Simulation summary

r2SCAN+rVV10//rev-vdW-DF2 run on CH3O(ads) → CH3(ads) + O(ads) on NiSi(010) (Ni/Si termination, b < a < c) (remark: the same calculation in rev-vdW-DF2 missed its lab check) finished: activation energy (Ea) relative to the adsorbed reactant state = 1.38 eV
r2SCAN+rVV10//rev-vdW-DF2 run on *CHCHCH → *CHCHC + *H on RuAl(100) (Al-terminated) (remark: not checked against measurements) finished: surface reaction energy ΔE, each adsorbate in its own cell = 0.97 eV
PBEsol ΔSCF on r2SCAN+rVV10 geometries run on bare α-Al2O3(1-102), surface Al atom (bonded to 6 O; 1.7 Å below the surface's top heavy atom; one of 10 alike) finished: binding energy offset of the aluminum 2p3/2 photoemission peak from the substrate's own peak = 0.20 eV
optB88-vdW//rev-vdW-DF2 run on CH2CNCH2 adsorbed on Al/Rh-terminated RhAl(110) (remark: the same calculation in rev-vdW-DF2 missed its lab check) finished: ΔE_form with CH4, NH3 and H2 gases as the energy reference = 3.75 eV
HSE run on N_O defect in a-In-Ga-Zn-O with a cation ratio of In:Ga:Zn = 1:3:2, first coordination shell of the O site before defect formation: Ga 1.84 Å, Zn 1.98 Å, Ga 2.01 Å, Zn 2.16 Å (remark: a learned potential made the glass; not checked against measurements, and a related check on crystals missed; one site in one model) finished: (−/+) transition level above the valence band = 1.80 eV
r2SCAN+rVV10 run on Se-site Bi in free-standing InSe single layer (remark: such values missed their lab check) finished: (0/+) donor level above the valence band = -0.01 eV, (0/+) donor level below the conduction band = 2.08 eV, (+1/0) transition level referenced to vacuum = -6.28 eV, (−/0) acceptor level above the valence band = 0.83 eV, (−/0) acceptor level below the conduction band = 1.24 eV, (0/-1) transition level referenced to vacuum = -5.44 eV
r²SCAN run on C54 TiSi2 [Fddd], Ir on Ti's site (remark: not checked against measurements) finished: defect relaxation volume = -4.9 Å^3, dE_f/dε for biaxial strain in the (001) plane, tension positive = 73 meV/%, ∂E_form/∂ε for [100] uniaxial loading with free lateral relaxation, tensile strain positive = 53 meV/%
r2SCAN with HSE06 band edges run on Si, interstitial Ta, optimal growth conditions for doping, Ta at -1.38 eV on a chemical-potential scale where the pure element is 0 (remark: a lower state may be missing; not checked against measurements) finished: E_f(q = +2, EF = E_VBM) = 3.42 eV, E_f(q = +1, EF = E_VBM) = 3.77 eV, E_f(q = 0, EF = E_VBM) = 4.34 eV, E_f(q = -1, EF = E_VBM) = 5.35 eV, defect formation energy with EF halfway between the VBM and CBM = 4.34 eV